[HSE06 hybrid DFT] α-Al2O3 (R-3c), Ca on Al's site next to interstitial H, in its lowest form at each charge (remark: the supercell may bias an open shell's anisotropy; not checked against measurements): linear strain dependence of the formation energy under in-plane biaxial tension on (001), defect charge +2, Fermi level pinned at the valence band edge = -221 meV/%, strain derivative of the defect formation energy for uniaxial stress along [100] (tensile strain positive), charge state +2, E_F at the VBM, minimum over defect orientations = -115 meV/%, max ∂E_form/∂ε for [100] uniaxial stress, tension positive, maximum taken over orientations, charge state q = +2, ε_F = VBM = -17 meV/%